First-principles data

formula	space group	functional	alloy formation enthalpy from the Fm-3m parent compounds CsF and KF [meV/atom]	VRH Poisson's ratio	aggregate compressional wave velocity V<sub>P</sub> [km/s]	polycrystalline transverse sound velocity [km/s]	Debye temperature from elastic wave velocities [K]
ordered Cs<sub>0.875</sub>K<sub>0.125</sub>F	Fm-3m	PET-MAD-S 1.6+D3(BJ) (machine-learned potential)	16.62	0.297	3.062	1.645	185.2